First-principles data

| crystal | symmetry | theory | result |
|---|---|---|---|
| Cu2SiS3 | Imm2 | r2SCAN+rVV10 | net spin moment 0.00 Bohr magnetons per atom |
| RbLiSiP2 | P4_222 | r2SCAN+rVV10 | cell volume per atom 22.6 Å³/atom |